Simulation summary

[DFT (PBEsol)] Sc2RuBi in P4/mmm, Zr substituting for Sc, 1 in 16: average DOS within approximately ±0.4 eV of the Fermi level = 0.444 states/eV per atom